| formula | system | functional | remark | harmonic wavenumber [cm-1] |
|---|---|---|---|---|
| low-cristobalite SiO2(101) (single-silanol coverage: 4.9 nm⁻²) | band of the O-H stretch of OH bonded to Si (the lower in wavenumber of 2 such; one mode per cell) at the reacting site after the step O-SiMe3* + Si2Cl6 → O-Si(SiCl3)Cl2* + SiMe3Cl (earlier: SiMe3(NMe2) binds at O-H and loses NMe2 as HNMe2; SiCl3 = trichlorosilyl), in-plane cell area of 1.6 nm² | DFT-PBEsol | such values missed their lab check in r2SCAN+rVV10; the product may have lower forms | 3689 |